We ran mBEEF on C28H32CdO9 (C2, monoclinic) and found that its mean electron effective mass is 3.42 m_e.
We ran DFT (LDA) on H2Ca2O3 (P-3m1, trigonal) (ε_[11-20] = +1.6%, uniaxial) and found that its mean electron effective mass is 0.49 m_e.
When Cd3Hg2S5 (Imm2, orthorhombic) (+1.5% equibiaxial strain in (001)) is calculated with DFT (r2SCAN), the mean electron effective mass is 0.09 m_e.
When C5H4N2O3Se2 (P-1, triclinic) is calculated with DFT (LDA), the mean electron effective mass is 2.54 m_e.
When Ca2GeS4 (P21/m, monoclinic) is calculated with GLLB-SC, the mean electron effective mass is 1.10 m_e.
When Xe (P63/mmc, hexagonal) (at 6 GPa) is calculated with SG4 (remark: doubtful), the mean electron effective mass is 0.47 m_e.
We ran DFT-PBEsol on AgAlGeO4 (I-4, tetragonal) (-1.2% equibiaxial strain in (001)) and found that its mean electron effective mass is 0.69 m_e.
We ran DFT-PBEsol on Hf2ZrNi4As4 (I-42m, tetragonal) (in the Hf2ZrNi4Sb4 lattice) (remark: doubtful) and found that its mean electron effective mass is 0.49 m_e.
When MgC4O4 (I41/amd, tetragonal) is calculated with DFT-PBEsol, the mean electron effective mass is 1.55 m_e.
When SnSi5C6 (R3) (-1% uniaxial strain along [0001]) is calculated with GFN1-xTB (tight binding), the mean electron effective mass is 0.62 m_e.
We ran DFT (r2SCAN) on Cs2PdF3Br (Amm2, orthorhombic) (remark: doubtful) and found that its mean electron effective mass is 2.15 m_e.
When FrKMnF5 (Pmmm) (+5.4% shear strain between [001] and [100]) is calculated with hybrid DFT (HSE06) (remark: doubtful), the mean electron effective mass is 8.35 m_e.
We ran DFT (LDA) on 1T-HfS2 (P-3m1, trigonal) (ε_[0001] = -2%, uniaxial) and found that its mean electron effective mass is 0.56 m_e.
When InAlS2 (I-42d, tetragonal) is calculated with mBJ+SOC, the mean electron effective mass is 0.47 m_e.
We ran r²SCAN+D3(BJ) on MgSn5O6 (P4mm, tetragonal) (+1% equibiaxial strain in (001)) and found that its mean electron effective mass is 0.37 m_e.
When MnZr3O8 (R-3m, rhombohedral) is calculated with r²SCAN+rVV10, the mean electron effective mass is 0.66 m_e.